DFT results

| crystal | system | method | remark | NQCC C_Q for ¹⁷O [MHz] |
|---|---|---|---|---|
| amorphous oxide with a metal composition of In:Ga:Zn = 2:3:1 | O atom (bonded to 1 In, 2 Ga and 1 Zn at 1.88 to 2.42 Å), quenched structure 3, no defects | r2SCAN with semicore states | such values missed their lab check; a learned potential made the glass | 3.52 |